Calculations on the band of the Mo-O stretch of O bonded to Mo and Si (mixed with the Si-O stretch of O bonded to Mo and Si; one mode per cell) at the reacting site before the step O-MoCl4* + N2H4 → O-MoCl3(NHNH2)* + HCl (earlier: MoCl5 binds at O-H and loses Cl as HCl) on low-cristobalite SiO2(101) (single-silanol coverage: 4.9 nm⁻²) (1.6 nm² surface cell) with rev-vdW-DF2 (remark: not checked against measurements) yield an out-of-plane IR intensity per cell of 480 km/mol.